{"formula": "amorphous InGaZnO4 (cooled at 3 K/ps)", "case": "Zn atom (bonded to 4 O; 3.47 Å from the defect) at an O vacancy (charge +2; the missing O was bonded to 1 In, 1 Ga and 1 Zn; nearest metals Zn at 2.3 Å, Zn at 2.8 Å, Ga at 3.0 Å, Ga at 3.0 Å and In at 3.2 Å)", "xc": "r²SCAN", "remark": "not checked against measurements; a learned potential made the glass; without the cell's charged background, about 0.2 eV higher per unit of positive charge; with the core hole its sign may differ", "initial-state Zn 1s binding-energy shift (relative to its element's mean in the defect-free film) [eV]": 0.17, "initial-state Zn 1s binding-energy shift (relative to the same atom without the defect) [eV]": 0.01}